Compound & Space group & Functional & Remark & Computed band gap [eV] \\
\hline
FeRuRh10 & C2/m & vdW-DF2 & not the ground state & 0.00 \\